vanadium platinum nitride (V3PtN) (No. 221) by GGA-PBEsol → DOS near E_F (about ±0.2 eV) 0.911 states/eV per atom, G_Hill 139.1 GPa, VRH Young's modulus 356.6 GPa, second-order elastic constant C11 486.3 GPa, second-order elastic constant C12 166.5 GPa, second-order elastic constant C44 126.6 GPa